{"compound": "gaseous Nb(NtBu)Cl2⁻", "system": "triplet, anion of: (tert-butylimido)dichloroniobium", "method": "r2SCAN-D4//ωB97X-D3(BJ)", "remark": "the singlet is spin-contaminated, so the true gap may differ much; a ground state's spin is unsure", "ΔE(triplet → singlet) excluding zero-point energy [eV]": 0.08}
{"compound": "CHCC(C)CHCHC(ads) on Ir(211)", "method": "rev-vdW-DF2", "net adsorbate charge (Bader partitioning of the electron density) [e]": -0.86, "adsorption-induced work function shift Δφ for a surface area of 1.09 nm² per adsorbate [eV]": -0.67, "ω_max of the adsorbate (harmonic) [1/cm]": 3077}
{"compound": "isolated system of one neutral silicon atom and one neutral titanium atom", "system": "lowest electronic state found, spin-unrestricted", "method": "scalar-relativistic r2SCAN", "Nα − Nβ at R = 1.2 Å": 2, "Nα − Nβ at R = 1.3 Å": 2, "Nα − Nβ at R = 1.4 Å": 2, "Nα − Nβ at R = 1.5 Å": 2, "Nα − Nβ at R = 1.6 Å": 2, "Nα − Nβ at R = 1.8 Å": 2}
{"compound": "the 180° domain wall on (11-20) in wurtzite BeO", "system": "the armchair inversion boundary, at +4% biaxial strain across the polar axis", "method": "HSE06 on r2SCAN+rVV10 geometries", "remark": "not checked against measurements; small changes of the gap are unreliable", "theoretical band-gap energy (of a single domain, on the supercell's k-mesh) [eV]": 8.8, "theoretical band-gap energy (with the walls, on the supercell's k-mesh) [eV]": 8.7, "valence band edge relative to the single-domain value [eV]": 0.06, "conduction band offset relative to a single domain [eV]": -0.03}
{"compound": "bixbyite In2O3", "system": "(Si_{In} + O_{i}) complex, in its lowest form at each charge", "method": "DD-r2SCAN", "remark": "not checked against measurements", "(+1/−1) charge transition level above the VBM [eV]": 2.69, "pressure dependence of the (+1/-1) level above EV, d(ET − EV)/dP [meV/GPa]": 30, "pressure coefficient of the (+1/-1) transition level relative to the conduction band, as depth below the CBM [meV/GPa]": 6}
{"compound": "gas-phase DEA channel SnH(CH=CH2) + e⁻ → C2H3⁻ + SnH", "method": "PBE0-D3(BJ)//ωB97X-D3(BJ)", "remark": "not checked against measurements", "minimum energy thermochemically required for the reaction at 0 K [eV]": 2.14}
{"compound": "amorphous Si3N4 with 4.3 NH2 and 4.3 NH per nm²", "system": "reaction Ru(tmm)(CO)3 → Ru(tmm)(CO)2* + CO (Ru(tmm)(CO)3 = tricarbonyl(trimethylenemethane)ruthenium) at a full inhibitor layer of pivalic acid (bound by tBuCOOH + NH2* → C5H9O2* + NH3; 3.4 per nm²), less one molecule per cell,, 1.16 nm² cell, gas at 10 Pa", "method": "transition-state theory on ωB97M-V//r2SCAN+rVV10", "remark": "not checked against measurements; an unconfirmed saddle; its edge-sharing tetrahedra may be unusually reactive; one patch of a glass that a learned potential made; the slab has a lower form; with estimated vibrations", "common logarithm of the forward reaction rate coefficient (per second, from the adsorbed state) at 250 °C": -11.8}
{"compound": "polar orthorhombic (Pca21) ZrO2", "system": "(111) film at -2% biaxial strain, single domain, axis 1 the long one and 3 along the polarization as counted from fluorite", "method": "r2SCAN+rVV10", "remark": "not checked against measurements", "effective d33 of a film clamped by its substrate, along the film normal [pm/V]": -3.53}
{"compound": "H interstitial near the Al2O3–Si(001) interface", "system": "0.2 Å into the Si from interface 2, the lower (001) face of Si against Al2O3, bonded to 1 O at charge +1, bonded to 1 Si at charge -1", "method": "HSE06 hybrid DFT", "remark": "one site in one model; a metastable level; this method missed its lab check", "(0/-1) charge transition level above the a-Al2O3 VBM [eV]": 3.81, "E_CBM(a-Al2O3) − ε(0/-1) [eV]": 1.63}
{"compound": "rhombohedral ZnInGaO4", "space_group": "No. 160", "system": "Sb_{Ga}, ordered model, charge +2", "method": "r2SCAN meta-GGA", "antimony–oxygen distance for the 3 closest oxygen neighbors [angstrom]": 1.93, "stretching force constant between antimony and each of its 3 nearest oxygen atoms [eV/Å²]": 18.0, "distance from Sb to each of its 4th through 5th closest O neighbors [angstrom]": 1.96, "k_stretch(Sb–O) for the 4th–5th nearest O [eV/Å²]": 14.7}
{"compound": "amorphous Si2N2O", "system": "one H2O molecule, at one cell's lowest site, centred 2.23 Å from the nearest atom of the undisturbed glass, closest contact H to N 1.69 Å", "method": "r2SCAN+rVV10", "remark": "not checked against measurements; a learned potential made the glass; for the intact gas, which may also react with the glass", "gas insertion energy E_ins (w.r.t. the free gas, negative for binding) [eV]": -0.75, "solution-energy zero-point correction ΔE_ZPE [eV]": 0.12}
{"compound": "Cu at the Σ13 (431)[-111] STGB in bcc Mo", "system": "one solute atom per 1.01 nm²", "method": "RPBE", "remark": "only its sign in r2SCAN was checked against measurements", "Rice-Wang change in work of separation per solute atom, solute at its most stable site on either fracture surface (negative if embrittling) [eV]": -0.67}
{"compound": "LaPt4In", "space_group": "F-43m", "system": "r2SCAN structure", "method": "HSE06 + Boltzmann transport with a constant mean free path", "remark": "not checked against measurements", "Δρ⊥/ρ0 (orbital, averaged over three axes, Bλ = 100 T·nm) [%]": 1.2, "Δρ⊥/ρ0 (orbital, averaged over three axes, Bλ = 1000 T·nm) [%]": 50, "longitudinal orbital MR ratio [ρ(B) − ρ(0)]/ρ(0) at Bℓ = 100 T nm, three-axis mean [%]": 0.69, "longitudinal orbital MR ratio [ρ(B) − ρ(0)]/ρ(0) at Bℓ = 1000 T nm, three-axis mean [%]": 28}
{"compound": "wurtzite Al0.75Sc0.25N with Lu on 2.08% of the cation sites", "system": "stress-free, one quasi-random Al35Sc12LuN48 cell", "method": "r2SCAN meta-GGA", "ε11^S (static, ⊥ c)": 9.18, "static dielectric tensor component ε33 at fixed strain": 12.12}
{"compound": "Si dangling bond (backed by three O) with added SH near the interface of SiO2 on the polar faces of 4H-SiC", "system": "4.6 Å into the amorphous SiO2 from interface 1, the Si face, (0001), of 4H-SiC against SiO2", "method": "HSE06 hybrid DFT", "remark": "one site in one model; the site was built around H, so may be tight; a lower structure may be missing; not checked against measurements", "binding energy (positive if bound) relative to a free SH radical, charge 0 before and after [eV]": 3.66, "binding energy (positive if bound) relative to a free SH radical (Fermi level at the VBM of 4H-SiC) [eV]": 1.60, "binding energy (positive if bound) relative to a free SH radical (Fermi level at mid-gap of 4H-SiC) [eV]": 3.16, "binding energy (positive if bound) relative to a free SH radical (Fermi level at the CBM of 4H-SiC) [eV]": 3.63}
{"compound": "ZrO2 with the monoclinic P21/c structure, Dy acceptors on 12.5% of the cation sublattice, O-site vacancies (3.12%) providing charge compensation", "system": "stress-free, one quasi-random Zr28Dy4O62 cell", "method": "r2SCAN meta-GGA", "remark": "not checked against measurements", "pseudocubic lattice parameter, shortest axis [angstrom]": 5.199, "intermediate pseudo-cubic cell parameter [angstrom]": 5.246, "longest pseudocubic lattice parameter [angstrom]": 5.356}
{"compound": "Si-I", "system": "(Ge_{Si} + C_{i}) complex, charge -1, spin 1/2, about Cs symmetry, nucleus: Ge with 4 Si at 2.41 to 2.47 Å, part of the defect, 3.97 Å from the atom with the most spin", "method": "DD-PBE0 on HSE06 geometries", "Voronoi spin population of the atom [electrons]": 0.003}
{"compound": "ZrO2 in the monoclinic P21/c structure, Sn content 3.12% of cation sites, uncompensated oxygen-vacancy content 3.12% of oxygen sites", "system": "stress-free, one quasi-random Zr31SnO62 cell", "method": "r2SCAN+rVV10", "remark": "not checked against measurements", "pseudocubic lattice parameter, shortest axis [angstrom]": 5.133, "intermediate pseudo-cubic cell parameter [angstrom]": 5.204, "longest pseudocubic lattice parameter [angstrom]": 5.326}
{"compound": "amorphous 2:1:1 indium-gallium-zinc oxide", "system": "O atom (bonded to 2 In and 2 Ga; to 1 In and 2 Ga without the defect; 3.02 Å from the defect) at an O vacancy holding one H (charge -1; as H on metal; the missing O was bonded to 1 In, 1 Ga and 2 Zn; nearest metals In at 1.8 Å, Zn at 2.0 Å, Zn at 2.3 Å, Ga at 2.7 Å and Ga at 3.5 Å)", "method": "HSE06 on r2SCAN geometries", "remark": "such values missed their lab check; a learned potential made the glass; it may ionize in a larger cell; metals trap two of the electrons, and in HSE06 such forms are almost never as stable as charge +1", "¹⁷O quadrupole coupling constant (C_Q) [MHz]": 3.63}
{"compound": "pristine (100) surface of TiN", "system": "reaction MoOCl4 → MoOCl3* + Cl* at a full inhibitor layer of acetylacetone (enol) (bound by Hacac → C5H7O2* + ½ H2; 3.4 per nm²), less one molecule per cell,, 1.78 nm² cell", "method": "rev-vdW-DF2//r2SCAN+rVV10", "remark": "not checked against measurements; from a constrained structure, not a true saddle; its electronic state is in doubt", "ΔETS (vs. separated reactants) [eV]": -2.34, "shift of the transition-state energy by the inhibitor, inhibited less uninhibited surface, each at its best site [eV]": 2.12}
{"compound": "gas-phase dissociation Ni(CO)3(thf)⁻ (in loosely held pieces) → Ni(CO)2(thf)⁻ (as loosely held pieces) + CO", "system": "thf: tetrahydrofuran", "method": "ωB97M-V//ωB97X-D3(BJ)", "remark": "not checked against measurements; the double hybrid and the other functionals disagree", "energy of dissociation at 0 K [eV]": 1.70}
{"compound": "hydrogenated a-SiC containing 42 atom % H (Si40C44H60 supercell)", "system": "reaction Si-CH3 + HCl → Si-Cl + CH4 of one molecule with one Si-CH3 bond, at one 1.88 Å bond picked for a low transition state and as typical, with the attacked Si bonded to 4 C, and the leaving C to 3 H and 1 Si at angles of 106°, 108° and 120° to the bond, at the transition state", "method": "r2SCAN+rVV10", "remark": "the glass is a bond-switching model; a higher saddle may lie on the way", "partial-Hessian imaginary frequency (remaining host atoms fixed) [1/cm]": 366, "interatomic distance from the attacked Si center to the leaving-group C [angstrom]": 2.16, "Si–Cl distance (attacked atom to the molecule's Cl) [angstrom]": 3.57, "distance of the transferred hydrogen atom from the molecule's chlorine atom [angstrom]": 1.83, "d(C_leaving–H_transferred) [angstrom]": 1.23}
{"compound": "amorphous oxide of In and Zn in the atomic ratio 2:1", "system": "Zn atom (neighbours O at 1.90, 1.92 and 2.00 Å; H at 1.76 Å; nearest metal Zn at 3.13 Å; 1.76 Å from the defect) at an O vacancy holding one H (charge +1; as H on metal; the missing O was bonded to 3 In and 1 Zn; nearest metals Zn at 2.2 Å, In at 2.2 Å, In at 2.3 Å, In at 2.3 Å and Zn at 3.4 Å)", "method": "r2SCAN ΔSCF", "remark": "not checked against measurements; a learned potential made the glass; without the cell's charged background, about 0.2 eV higher per unit of positive charge", "XPS chemical shift ΔEb of the Zn 2p level relative to its mean in the defect-free film [eV]": 0.18}
{"compound": "gas-phase dissociative ionization e⁻ + Rh(Me-amd)(CO)2 → Rh(CO)2⁺ + Me-amd + 2 e⁻", "system": "Me-amd: N,N'-dimethylacetamidinato", "method": "ωB97M-V//ωB97X-D3(BJ)", "remark": "not checked against measurements; a ground state's spin is unsure", "minimum energy thermochemically required for the reaction at 0 K [eV]": 11.45}
{"compound": "SiCO glass without hydrogen (carbon content 9 at.%, represented by Si42C10O64)", "system": "one Ne atom, at one cell's bottleneck, in a ring of 9 Si and 9 O atoms, centred 2.44 Å from the nearest atom of the undisturbed glass, closest contact Ne to O 2.49 Å, at the transition state", "method": "r2SCAN+rVV10", "remark": "the glass is a bond-switching model", "highest harmonic frequency from the guest-only partial Hessian [1/cm]": 190, "ω_harm of the guest (2nd highest mode, fixed host) [1/cm]": 120}
{"compound": "SiCl2CH3* dissociation into SiClCH3* and Cl* on the Si-terminated C49-TiSi2(021) surface (a < c < b)", "method": "harmonic transition-state theory on rev-vdW-DF2", "remark": "this method missed its lab check on barriers; the saddle is mainly another motion than the bond's breaking", "decadic logarithm of the forward rate coefficient in s⁻¹ at 200 °C": 7.1, "decadic logarithm of the forward rate coefficient in s⁻¹ at 300 °C": 8.0, "decadic logarithm of the forward rate coefficient in s⁻¹ at 400 °C": 8.6, "log10 of the backward rate constant in site⁻¹ s⁻¹ at 300 °C and unit coverages": 3.7}
{"compound": "loss of a C atom from CH2C* to the Al/Ir-terminated IrAl(110) surface, leaving CH2* + C*", "method": "rev-vdW-DF2", "C–C distance at the transition state (breaking bond) [angstrom]": 2.19, "transition-state imaginary-mode wavenumber with immobile slab atoms, sign dropped [1/cm]": 253, "q_ads(TS), net Bader charge [e]": -1.20, "ΔE_ZPE‡ for the forward reaction [eV]": -0.07}
{"compound": "isolated system of one neutral lanthanum atom and one neutral iridium atom", "system": "lowest electronic state found, classical scattering by the repulsive part of the potential, by centre-of-mass energy", "method": "scalar-relativistic r2SCAN", "remark": "not checked against measurements", "momentum-transport cross section for collisions at 100 eV [Å²]": 5.35, "momentum-transport cross section for collisions at 300 eV [Å²]": 3.71, "momentum-transport cross section for collisions at 1000 eV [Å²]": 2.23, "momentum-transport cross section for collisions at 3000 eV [Å²]": 1.27}
{"compound": "the aqueous cleavage of the Si-N bond of Si(OH)2-NH in the ring Si(OH)2NH(SiH2NH)3 (a cluster model of silicon nitride) by acid hydrolysis with H3O⁺", "system": "3 further explicit waters, etchant at 1 mol/L, an alternative to the lowest path found, associative path", "method": "ωB97M-V/SMD//B3LYP-D4", "remark": "this method missed its lab check; ωB97M-V's Si-N barriers are far below those from measured etch rates", "Gibbs energy of activation at 25 °C taken as the largest increase from the reactants or any preceding minimum [kJ/mol]": 49.2}
{"compound": "adatom of Sn on free-standing puckered monolayer SnSe", "method": "HSE06 hybrid DFT", "remark": "a charge is only barely stable; such values missed their lab check", "(+2/+1) charge transition level above the VBM [eV]": 0.69, "(+2/+1) charge transition level below the CBM [eV]": 0.91, "absolute (+2/+1) transition level (vacuum level = 0) [eV]": -4.09, "(+1/0) charge transition level above the VBM [eV]": 0.71, "(+1/0) charge transition level below the CBM [eV]": 0.89, "absolute (+1/0) transition level (vacuum level = 0) [eV]": -4.06}
{"compound": "beta-Ga2O3", "space_group": "No. 12", "system": "P_{O}, charge 0, spin 1/2, on the O site with 3 Ga at a mean 1.91 Å, about Cs symmetry, nucleus: Ga with 5 O at 1.95 to 2.18 Å and 1 P at 2.27 Å, 2.27 Å from the atom with the most spin, mean of 2 alike", "method": "r2SCAN on HSE06 geometries", "remark": "this charge is never the stable one; the isotropic part lacks core polarization; in a test radical the isotropic part was over 25% off the all-electron value", "isotropic hyperfine parameter a(⁶⁹Ga) [MHz]": 24.4, "Ga-69 dipolar hyperfine constant A_dip (A∥ = A_iso + 2A_dip) [MHz]": 5.30}
{"compound": "hexagonal Ru", "space_group": "No. 194", "system": "(20-21) slab, unreconstructed, terrace ending in a close pair of planes, vicinal to (10-10), second lowest-energy edge termination in PBEsol, whose least coordinated atom is Ru with 6 neighbours", "experiment": "Ru (hcp, P63/mmc): work function 4.71 eV (298 K)", "method": "RPBE on rescaled PBEsol geometries", "remark": "not checked against measurements", "electron work function [eV]": 4.2}